| crystal | space group | case | functional | remark | result | experiment |
|---|---|---|---|---|---|---|
| Si | C2/m | +1.2% biaxial strain in the (010) plane | LDA | doubtful: the k-points may have missed a band edge, or a crossing of bands | CBM effective mass 0.29 m0 | unstrained Si (phase not stated): electron mass 0.19 m_e (light electrons (smaller of two masses)) |
| Cu<sub>3</sub>As<sub>2</sub>O<sub>8</sub> | #2 | uniaxial strain ∥ [100]: -2.25% | PBEsol | not the ground state | magnetization M 0.2 μB per atom | - |